DFT results

- Y2PdGe (Amm2, orthorhombic): DFT-r2SCAN average DOS within approximately ±0.2 eV of the Fermi level 0.439 states/eV per atom, mean Fermi velocity ⟨vF⟩ 3.810 10⁵ m/s
- TiPdGe (P-62m, hexagonal), +1% [11-20] uniaxial strain: N12 average DOS within approximately ±0.2 eV of the Fermi level 0.478 states/eV per atom, elastic strain energy 0.685 meV per atom, uniaxial stress (tension positive) 1.598 GPa
- cobalt digermanide (Pnnm, orthorhombic): WC average DOS within approximately ±0.2 eV of the Fermi level 0.508 states/eV per atom
- FeIrSi2 (P4/mmm, tetragonal): BLYP average DOS within approximately ±0.2 eV of the Fermi level 0.420 states/eV per atom, mean Fermi velocity ⟨vF⟩ 5.419 10⁵ m/s
- FePt2Ni (P4/mmm, tetragonal), +1% equibiaxial strain in (001): DFT-r2SCAN average DOS within approximately ±0.2 eV of the Fermi level 0.579 states/eV per atom, mean Fermi velocity ⟨vF⟩ 4.306 10⁵ m/s, spin polarization around the Fermi energy -55.17 %, largest single-site spin moment (m_max) 3.505 μB, elastic strain energy 2.419 meV per atom, ⟨σ∥⟩ (tension positive) 2.922 GPa
- HfCoNiSi3 (R3m, rhombohedral), P = 6 GPa: DFT-r2SCAN average DOS within approximately ±0.2 eV of the Fermi level 0.312 states/eV per atom
- TiNbC2 (R3m, rhombohedral): MS2 average DOS within approximately ±0.2 eV of the Fermi level 0.477 states/eV per atom, mean Fermi velocity ⟨vF⟩ 3.224 10⁵ m/s
- ferrous sulfide (P4/nmm, tetragonal), +1% [100] uniaxial strain: r2SCAN-L average DOS within approximately ±0.2 eV of the Fermi level 0.486 states/eV per atom, mean Fermi velocity ⟨vF⟩ 3.260 10⁵ m/s
- TaNb5C3 (R3, rhombohedral): DFT-HSE06 average DOS within approximately ±0.2 eV of the Fermi level 0.228 states/eV per atom
- CoNi2Cd3 (P4/mmm), on the lattice of CoNi2Ga3: LAK average DOS within approximately ±0.2 eV of the Fermi level 0.484 states/eV per atom
- La2CoGa (R3m): r2SCAN+rVV10 (remark: doubtful: the average over energy may be far from the value at the Fermi level itself, and can even change the other way) average DOS within approximately ±0.2 eV of the Fermi level 0.669 states/eV per atom
- Ti3MoSi2 (Fmm2): DFT-PBEsol average DOS within approximately ±0.2 eV of the Fermi level 0.761 states/eV per atom, arithmetic mean of the Voigt and Reuss shear moduli 116.2 GPa, polycrystalline Young's modulus (Hill) 285.2 GPa, Drude plasma energy ħω_p averaged over directions 3.426 eV, (ρλ)_avg over directions 13.13 10⁻¹⁶ Ω m², Poisson's ratio (Voigt–Reuss–Hill average) 0.228
- Ta3V2CN4 (P-6m2, hexagonal): SCAN average DOS within approximately ±0.2 eV of the Fermi level 0.391 states/eV per atom
- L21 ScNi2In: WC+SOC average DOS within approximately ±0.2 eV of the Fermi level 0.617 states/eV per atom, mean Fermi velocity ⟨vF⟩ 4.861 10⁵ m/s
- AgNi2In (P63/mmc, hexagonal): HSE12 average DOS within approximately ±0.2 eV of the Fermi level 0.328 states/eV per atom
- delafossite PdCoO2 (R-3m, rhombohedral), -0.75% [1-100] uniaxial strain: DFT-PBEsol average DOS within approximately ±0.2 eV of the Fermi level 0.163 states/eV per atom, mean Fermi velocity ⟨vF⟩ 5.259 10⁵ m/s, elastic strain energy 0.441 meV per atom, uniaxial stress (tension positive) -1.911 GPa
- Ta3NbW2Mo2 (Pmm2, orthorhombic): vdW-DF-cx average DOS within approximately ±0.2 eV of the Fermi level 0.679 states/eV per atom
- CuRh2Al4 (Cmmm, orthorhombic): DFT (LDA) average DOS within approximately ±0.2 eV of the Fermi level 0.379 states/eV per atom
- LaY2In (P4/mmm, tetragonal): DFT-r2SCAN average DOS within approximately ±0.2 eV of the Fermi level 0.966 states/eV per atom, mean Fermi velocity ⟨vF⟩ 3.107 10⁵ m/s, Drude plasma energy ħω_p averaged over directions 3.537 eV, free-carrier plasma energy in the ab plane 3.766 eV, bare c-axis plasma frequency ωp,c 3.027 eV, (ρλ)_avg over directions 15.57 10⁻¹⁶ Ω m²
- CeOsSi3 (I4mm, tetragonal): DFT-PBEsol average DOS within approximately ±0.2 eV of the Fermi level 0.905 states/eV per atom
- C15 LaPt2 (Fd-3m): DFT-HSE06 average DOS within approximately ±0.2 eV of the Fermi level 0.266 states/eV per atom
- Ba5In (P4/mmm, tetragonal), +2.4% equibiaxial strain in (100): DFT-PBEsol average DOS within approximately ±0.2 eV of the Fermi level 1.500 states/eV per atom, elastic strain energy 4.517 meV per atom, ⟨σ∥⟩ (tension positive) 0.584 GPa
- LaNi2P2 (I4/mmm, tetragonal), (001) in-plane biaxial strain of +2%, no out-of-plane cell relaxation: DFT-HSE06 average DOS within approximately ±0.2 eV of the Fermi level 0.306 states/eV per atom
- Zr2PdPt3Al2 (P3m1, trigonal): optB86b-vdW average DOS within approximately ±0.2 eV of the Fermi level 0.588 states/eV per atom